DFT results

* TiCuGe [No. 62]: DFT (r2SCAN) mean phonon frequency ⟨ω⟩ for Ti atoms 210 cm⁻¹, mean phonon frequency ⟨ω⟩ for Cu atoms 168 cm⁻¹, mean phonon frequency ⟨ω⟩ for Ge atoms 195 cm⁻¹
* Ca<sub>7</sub>H<sub>12</sub>Cl<sub>2</sub> [No. 174]: DFT (r2SCAN) mean phonon frequency ⟨ω⟩ for Ca atoms 188 cm⁻¹, mean phonon frequency ⟨ω⟩ for H atoms 892 cm⁻¹, mean phonon frequency ⟨ω⟩ for Cl atoms 167 cm⁻¹
* 1T''-niobium(IV) telluride: r²SCAN+rVV10 mean phonon frequency ⟨ω⟩ for Nb atoms 168 cm⁻¹, mean phonon frequency ⟨ω⟩ for Te atoms 121 cm⁻¹
* C<sub>5</sub>H<sub>12</sub>ClNO<sub>2</sub> [No. 4]: r²SCAN+rVV10 mean phonon frequency ⟨ω⟩ for C atoms 844 cm⁻¹, mean phonon frequency ⟨ω⟩ for H atoms 1687 cm⁻¹, mean phonon frequency ⟨ω⟩ for O atoms 488 cm⁻¹, mean phonon frequency ⟨ω⟩ for N atoms 729 cm⁻¹, mean phonon frequency ⟨ω⟩ for Cl atoms 126 cm⁻¹
* SrNi2As2 [I4/mmm]: DFT (r2SCAN) mean phonon frequency ⟨ω⟩ for Sr atoms 110 cm⁻¹, mean phonon frequency ⟨ω⟩ for Ni atoms 150 cm⁻¹, mean phonon frequency ⟨ω⟩ for As atoms 158 cm⁻¹
* murdochite-type Ni<sub>6</sub>MnO<sub>8</sub> [No. 225]: r²SCAN+U mean phonon frequency ⟨ω⟩ for Ni atoms 227 cm⁻¹, mean phonon frequency ⟨ω⟩ for Mn atoms 354 cm⁻¹, mean phonon frequency ⟨ω⟩ for O atoms 447 cm⁻¹
* Cu<sub>2</sub>MgSnTe<sub>4</sub> [No. 111]: r²SCAN+rVV10 average phonon wavenumber 130 cm⁻¹, T<sub>D</sub> derived from the average phonon frequency 250 K, largest gap in the phonon spectrum 64 cm⁻¹, ZPVE 24.2 meV/atom, mass-specific isochoric heat capacity at 298 K 0.245 J g⁻¹ K⁻¹
* ZrTi3N4 [Pm-3m]: DFT (r2SCAN) mean phonon frequency ⟨ω⟩ for Zr atoms 233 cm⁻¹, mean phonon frequency ⟨ω⟩ for Ti atoms 220 cm⁻¹, mean phonon frequency ⟨ω⟩ for N atoms 503 cm⁻¹
* CaCuO<sub>2</sub> [No. 65]: DFT (r2SCAN) mean phonon frequency ⟨ω⟩ for Ca atoms 210 cm⁻¹, mean phonon frequency ⟨ω⟩ for Cu atoms 221 cm⁻¹, mean phonon frequency ⟨ω⟩ for O atoms 379 cm⁻¹
* YCoB<sub>2</sub> [No. 62]: DFT (r2SCAN) mean phonon frequency ⟨ω⟩ for Y atoms 184 cm⁻¹, mean phonon frequency ⟨ω⟩ for Co atoms 206 cm⁻¹, mean phonon frequency ⟨ω⟩ for B atoms 575 cm⁻¹
* FeAlTiO<sub>5</sub> [No. 36]: r²SCAN+U mean phonon frequency ⟨ω⟩ for Fe atoms 260 cm⁻¹, mean phonon frequency ⟨ω⟩ for Al atoms 393 cm⁻¹, mean phonon frequency ⟨ω⟩ for Ti atoms 336 cm⁻¹, mean phonon frequency ⟨ω⟩ for O atoms 463 cm⁻¹
* Ba<sub>3</sub>GaS<sub>4</sub>Br [No. 62]: r²SCAN+rVV10 mean phonon frequency ⟨ω⟩ for Ba atoms 83 cm⁻¹, mean phonon frequency ⟨ω⟩ for Ga atoms 196 cm⁻¹, mean phonon frequency ⟨ω⟩ for S atoms 208 cm⁻¹, mean phonon frequency ⟨ω⟩ for Br atoms 95 cm⁻¹
* VO<sub>3</sub> [No. 12]: r²SCAN+rVV10 average phonon wavenumber 414 cm⁻¹, T<sub>D</sub> derived from the average phonon frequency 794 K, largest gap in the phonon spectrum 464 cm⁻¹, ZPVE 76.9 meV/atom, mass-specific isochoric heat capacity at 298 K 0.730 J g⁻¹ K⁻¹
* strontium metavanadate [No. 62]: DFT (r2SCAN) mean phonon frequency ⟨ω⟩ for Sr atoms 129 cm⁻¹, mean phonon frequency ⟨ω⟩ for V atoms 376 cm⁻¹, mean phonon frequency ⟨ω⟩ for O atoms 442 cm⁻¹
* La<sub>3</sub>UO<sub>6</sub>Cl<sub>3</sub> [No. 176]: DFT (r2SCAN) mean phonon frequency ⟨ω⟩ for La atoms 120 cm⁻¹, mean phonon frequency ⟨ω⟩ for U atoms 158 cm⁻¹, mean phonon frequency ⟨ω⟩ for O atoms 382 cm⁻¹, mean phonon frequency ⟨ω⟩ for Cl atoms 159 cm⁻¹
* MgZnSe<sub>2</sub> [No. 115]: r²SCAN+rVV10 mean phonon frequency ⟨ω⟩ for Mg atoms 259 cm⁻¹, mean phonon frequency ⟨ω⟩ for Zn atoms 142 cm⁻¹, mean phonon frequency ⟨ω⟩ for Se atoms 148 cm⁻¹